Ga5B3Sb8 (space group R3m) | PBEsol (remark: metallic, and in good metals electrons carry most of the heat; the lattice part leaves out scattering by electrons, so may be too high) | lowest optical-branch frequency at the BZ center (negative for an imaginary mode): 26.08 cm-1 | lattice thermal conductivity at 300 K, averaged over x, y and z: 18.68 W/(m K) | κph(300 K) perpendicular to the c axis: 21.52 W/(m K) | lattice thermal conductivity κL along c at 300 K: 12.98 W/(m K) | average lattice thermal conductivity of the isotopically pure crystal at 300 K: 19.29 W/(m K)
Sn4HgPbS2Te4 (space group Cm) | r2SCAN | lowest optical-branch frequency at the BZ center (negative for an imaginary mode): 27.75 cm-1
BeCd3S4 (space group P-43m) | r2SCAN | lowest optical-branch frequency at the BZ center (negative for an imaginary mode): 56.54 cm-1 | lattice thermal conductivity at 300 K, averaged over x, y and z: 7.841 W/(m K) | average lattice thermal conductivity of the isotopically pure crystal at 300 K: 8.152 W/(m K)
TiFeIrZn (space group F-43m) | r2SCAN (remark: doubtful: the result may have an error that comes from the set-up or the analysis) | lowest optical-branch frequency at the BZ center (negative for an imaginary mode): -267.0 cm-1